DFT results

SiO2/4H-SiC(11-20) interface, interstitial C (charge +2; 7.3 Å into the 4H-SiC from the interface; nearest its centre are C at 0.0 Å, C at 1.3 Å and Si at 1.9 Å) in a stack
functional: PBEsol on HSE06 geometries
remark: atoms' shifts narrowly missed their lab check; one small model of the interface
initial-state C 1s binding-energy shift caused by the defect (one atom 1.3 Å from the defect's centre): 2.61 eV
initial-state Si 2p binding-energy shift caused by the defect (mean over 2 atoms 1.9 Å from the defect's centre): 1.19 eV
initial-state Si 2p binding-energy shift caused by the defect (one atom 2.6 Å from the defect's centre): 1.24 eV
initial-state Si 2p binding-energy shift caused by the defect (one atom 2.7 Å from the defect's centre): 1.18 eV
initial-state C 1s binding-energy shift caused by the defect (mean over 2 atoms 2.7 Å from the defect's centre): 0.88 eV
initial-state C 1s binding-energy shift caused by the defect (mean over 2 atoms 2.8 Å from the defect's centre): 0.94 eV

silanol-terminated SiO2 (α-cristobalite, (101) face) with 4.9 single ≡Si–OH sites per nm², C atom (in C6H16HfN2; bonded to 3 H and C; one of 2 alike) of the adsorbed product of the step O-Hf(NEtMe)3* + H → O-Hf(NEtMe)2* + HNEtMe (earlier: Hf(NEtMe)4 binds at O-H and loses NEtMe as HNEtMe), coverage 0.61 per nm²
functional: r2SCAN ΔSCF on r2SCAN+rVV10 geometries
remark: not checked against measurements; the product may have lower forms
core-level C 1s binding-energy shift (relative to C bonded to 3 H and C in gaseous Hf(NEtMe)4): -0.03 eV
initial-state part of the C 1s shift (relative to C bonded to 3 H and C in gaseous Hf(NEtMe)4): 0.45 eV
final-state (screening) part of the C 1s shift (relative to C bonded to 3 H and C in gaseous Hf(NEtMe)4): -0.48 eV

bare Co(0001), tetrakis(dimethylamido)hafnium adsorbed on a full inhibitor layer of butanethiol (bound by BuSH → C4H9S* + ½ H2; 6.1 per nm²), 1.47 nm² cell, gas at 10 Pa
functional: transition-state theory on r2SCAN+rVV10
remark: not checked against measurements; with estimated vibrations
log10 of the equilibrium fractional coverage by the intact molecule, ignoring reactions (250 °C): -11.1

F_O defect in amorphous InGaZnO4 with a low mass density of 4.75 g cm⁻³, at an O site originally bonded to Ga at 1.84 Å, Ga at 2.02 Å, In at 2.25 Å, Zn at 2.35 Å, Fermi level at the conduction band minimum, against ½F2 and ½O2
functional: HSE06 (relaxed in HSE06)
remark: a learned potential made the glass; not checked against measurements; one site in one model
formation energy (charge +1): -0.57 eV

In-Ga-Zn oxide (amorphous, 1:1:4 metal atomic ratio), 12 In atoms, defect-free, quenched sample 4
functional: r2SCAN with semicore states
remark: such values missed their lab check, which had only other elements; a learned potential made the glass
mean size of the quadrupole coupling C_Q of ¹¹⁵In (over all): 223 MHz
mean size of the quadrupole coupling C_Q of ¹¹⁵In (over the 5 bonded to 5 O): 251 MHz
mean size of the quadrupole coupling C_Q of ¹¹⁵In (over the 7 bonded to 6 O): 203 MHz

In-Ga-Zn oxide (amorphous, 3:1:1 metal atomic ratio), O atom (bonded to 4 In; 3.47 Å from the defect) at an O vacancy (charge 0; the missing O was bonded to 2 In and 1 Ga; nearest metals Ga at 1.6 Å, In at 1.9 Å, In at 2.6 Å, In at 3.5 Å and In at 3.7 Å)
functional: HSE06 on r2SCAN geometries
remark: such values missed their lab check; a learned potential made the glass; it may ionize in a larger cell
quadrupole coupling C_Q of ¹⁷O: 2.71 MHz

monoclinic hafnium(IV) oxide (P2_1/c, #14), P dopant on a Hf site, charge 0, spin 1/2, about C1 symmetry, nucleus: O with 3 Hf at 2.09 to 2.16 Å, 2.65 Å from the atom with the most spin
functional: DD-PBE0 on HSE06 geometries
remark: this charge is never the stable one
isotropic ¹⁷O hyperfine coupling a: -15.8 MHz
axial ¹⁷O hyperfine coupling b (A∥ = a + 2b): -6.57 MHz
quadrupole coupling eQVzz/h of ¹⁷O: 0.84 MHz
net spin on the atom (in its Voronoi cell): 0.044 electrons

adsorbate-free W(110) against model SiOCH (methylated a-SiO2, 2.8 Si-bound CH3 and 1.4 OH per square nanometre), initial uptake of bis(ethylcyclopentadienyl)ruthenium after the inhibitor aniline (100 Pa; a layer with a one-molecule gap in each cell wherever it stays), precursor at 10 Pa
functional: transition-state theory on rev-vdW-DF2//r2SCAN+rVV10 (no better than guessing on published processes)
remark: this method missed its lab check on sticking probabilities; first steps on ideal surfaces, not a film's selectivity; one patch of a glass that a learned potential made; the slab may have a lower form; this approach missed its lab check on selectivity; uptake on SiOCH is rough; uptake on W(110) may be too high
log10 of the uptake rate on W(110) over that on SiOCH (250 °C): 17.8
log10 of the uptake rate on W(110) over that on SiOCH (350 °C): 15.0

an O vacancy in amorphous Ga-Zn oxide (Ga:Zn = 2:1), 168-atom sample no. 3, Fermi level at the conduction band minimum, against ½O2
functional: DD-PBE0
remark: a learned potential made the glass; not checked against measurements
formation energy at the most stable site (charge +2): 4.28 eV
formation energy at the most stable site (charge 0): 3.10 eV

reaction H2* → 2 H* on Mo(110) precovered with 1.1 PhEt per nm², 1.75 nm² cell, PhEt: ethylbenzene
functional: RPBE//rev-vdW-DF2
remark: the clean surface's cell may differ in width
energy of the transition state less that on the clean surface, both relative to the gas: 0.03 eV

the gas-phase dissociative ionization e⁻ + SnCl2(NH2)2 → SnCl(NH2)2⁺ + Cl + 2 e⁻
functional: ωB97M-V//ωB97X-D3(BJ)
remark: not checked against measurements
thermochemical threshold energy at 0 K: 11.07 eV

gas-phase dissociative ionization e⁻ + As(OEt)2 → As(OEt)⁺ + OEt + 2 e⁻
functional: ωB97M-V//ωB97X-D3(BJ)
remark: not checked against measurements; a structure keeps a stray imaginary mode
thermochemical threshold energy at 0 K: 10.76 eV